Calculated properties

Compound & Space group & Case & Functional & Result \\
\hline
AgMo$_{3}$ & No. 65 & - & r²SCAN & average DOS within approximately ±0.2 eV of the Fermi level 0.617 states/eV per atom; average v$_{F}$ 6.065 10⁵ m/s; Hill shear modulus 62.40 GPa; VRH Young's modulus 170.4 GPa; polycrystalline Poisson's ratio ν (Hill average) 0.366; longitudinal sound speed in the polycrystalline material 5.365 km/s \\
AgCuTi$_{4}$ & No. 123 & - & HSE & average DOS within approximately ±0.2 eV of the Fermi level 0.384 states/eV per atom \\
CoCuIn3 & P3m1 & +1% biaxial strain in the (11-20) plane & SCAN & average DOS within approximately ±0.2 eV of the Fermi level 0.349 states/eV per atom \\
MoW$_{5}$ & No. 123 & - & vdW-DF2 & average DOS within approximately ±0.2 eV of the Fermi level 0.531 states/eV per atom \\